Calculated properties

Q: What does vdW-DF-cx give for Al3Ga3N5P (space group P1) (remark: doubtful: it includes the strain energy of another functional's geometry)?
A: The mixing enthalpy with respect to R3 Al<sub>6</sub>N<sub>5</sub>P and R3 Ga<sub>6</sub>N<sub>5</sub>P is -3.582 meV/atom.